Simulation summary

According to PBEsol, ZrSnO4(100) (I-4m2, No. 119) (film 5.9 angstroms in thickness) has a specific surface energy of 0.95 J m-2. According to EAM (force field), PtAu5Cu6(001) (Immm, No. 71) (film 17.7 angstroms in thickness) has a specific surface energy of 1.29 J m-2. According to r2SCAN+rVV10, NiBi2(001) (Pa-3, No. 205) (film 9.7 angstroms in thickness) (remark: doubtful: it includes the strain energy of another functional's geometry) has a specific surface energy of 0.55 J m-2. According to HSE06, nickel germanide(001) (P4/nmm, No. 129) (film 9.6 angstroms in thickness) (remark: doubtful: it includes the strain energy of another functional's geometry) has a specific surface energy of 1.49 J m-2. According to r2SCAN, BaCaZnP2(100) (Cmc21, No. 36) (film 8.3 angstroms in thickness) has a specific surface energy of 0.92 J m-2. At the PBEsol+D3(BJ) level, GaAl4AsSb4(11-20) (R3m, No. 160) (film 4.3 angstroms in thickness) (remark: doubtful: it includes the strain energy of another functional's geometry) shows a specific surface energy of 0.76 J m-2. According to PBEsol, cubic mercuric fluoride(110) (film 15.7 angstroms in thickness) has a specific surface energy of 0.43 J m-2. According to r2SCAN, NbV6Mo2(001) (C2/m, No. 12) (film 8.7 angstroms in thickness) has a specific surface energy of 2.92 J m-2. According to r2SCAN, Mn2Ag2AsS6(110) (C2/m, No. 12) (film 15.2 angstroms in thickness) (remark: not the ground state; doubtful: it includes the strain energy of another functional's geometry) has a specific surface energy of 0.20 J m-2. At the PBEsol level, Ti2Si(10-10) (P63/mmc, No. 194) (film 15.2 angstroms in thickness) shows a specific surface energy of 2.59 J m-2. At the MS0 level, the (010) surface of BiAlTe3 (P21/m) (12.4 Å film) (remark: doubtful: it includes the strain energy of another functional's geometry) shows a specific surface energy of 0.17 J m-2. According to PBEsol, thallium(III) fluoride(100) (Pnma, No. 62) (film 8.8 angstroms in thickness) has a specific surface energy of 0.73 J m-2. According to r2SCAN, PdZn3(100) (I4/mmm, No. 139) (film 9.4 angstroms in thickness) has a specific surface energy of 1.29 J m-2. At the HSE06 level, Ta3Mo2Rh(010) (Cmmm, No. 65) (film 6.7 angstroms in thickness) (remark: doubtful: it includes the strain energy of another functional's geometry) shows a specific surface energy of 3.58 J m-2. According to HSE06, Sc3Rh2Al(110) (P4/mmm, No. 123) (film 9.1 angstroms in thickness) (remark: doubtful: it includes the strain energy of another functional's geometry) has a specific surface energy of 1.60 J m-2. At the PET-OMat-S (machine-learned potential) level, orthorhombic perovskite YbVO3(001) (film 10.3 angstroms in thickness) shows a specific surface energy of 1.50 J m-2. At the PET-OMat-S (machine-learned potential) level, the (001) surface of Ga2Al3N5 (I4/mmm) (10.3 Å film) shows a specific surface energy of 1.34 J m-2. According to HSE06, Pt5Zn(110) (P4/mmm, No. 123) (film 9.7 angstroms in thickness) (remark: doubtful: it includes the strain energy of another functional's geometry) has a specific surface energy of 1.83 J m-2. At the r2SCAN+rVV10 level, Ni2AuIn2(100) (P4/mbm, No. 127) (film 13.7 angstroms in thickness) (remark: doubtful: it includes the strain energy of another functional's geometry) shows a specific surface energy of 1.73 J m-2. At the HISS level, AgAl(110) (P4/mmm, No. 123) (film 10.1 angstroms in thickness) (remark: doubtful: it includes the strain energy of another functional's geometry) shows a specific surface energy of 0.92 J m-2. According to PBEsol, V2Mo2C3(001) (C2/m, No. 12) (film 15.2 angstroms in thickness) has a specific surface energy of 2.66 J m-2. According to EAM (force field), Ag3Cu2(10-11) (R-3m, No. 166) (film 12.0 angstroms in thickness) has a specific surface energy of 1.14 J m-2. At the HSE03 level, Ru3Pt2Ni(010) (Cm, No. 8) (film 5.4 angstroms in thickness) (remark: doubtful: it includes the strain energy of another functional's geometry) shows a specific surface energy of 2.25 J m-2. According to r2SCAN, TaCrN(10-10) (P31m, No. 157) (film 13.1 angstroms in thickness) (remark: doubtful) has a specific surface energy of 1.88 J m-2. At the TPSS level, RbK2Cl3(010) (Immm, No. 71) (film 12.7 angstroms in thickness) (remark: doubtful: it includes the strain energy of another functional's geometry) shows a specific surface energy of 0.08 J m-2. According to r2SCAN, ordered MgIn0.75Ga0.25(110) (P4/mmm, No. 123) (film 11.3 angstroms in thickness) has a specific surface energy of 0.69 J m-2. According to r2SCAN, Nb4Au(100) (C2/m, No. 12) (film 13.4 angstroms in thickness) has a specific surface energy of 3.23 J m-2. According to HSE06, the (010) surface of MgCd2Hg2Te5 (Imm2) (9.2 Å film) has a specific surface energy of 0.20 J m-2. At the PBEsol level, the (110) surface of Ni5CuAl4 (P4/mmm) (8.1 Å film) shows a specific surface energy of 1.83 J m-2. According to HSEsol, NbCoP(100) (Pnma, No. 62) (film 12.1 angstroms in thickness) (remark: doubtful: it includes the strain energy of another functional's geometry) has a specific surface energy of 3.16 J m-2. According to PBEsol, ZrAgAl(11-20) (P-6m2, No. 187) (film 4.5 angstroms in thickness) has a specific surface energy of 1.66 J m-2. According to LDA, GaAlTe3(010) (Cc, No. 9) (film 6.3 angstroms in thickness) (remark: doubtful: it includes the strain energy of another functional's geometry) has a specific surface energy of 0.47 J m-2.